Task: estimate the r2SCAN+rVV10 result for CsCuTiSe₃ (space group #11).
Answer: m_e* (DOS) 2.0 m₀, CB effective density of states at room temperature 6.9e+19 cm⁻³, energy separation to the next conduction band 0.02 eV, effective mass of holes 0.72 m₀, hole density-of-states effective mass 1.5 m₀ and N_v at room temperature 4.5e+19 cm⁻³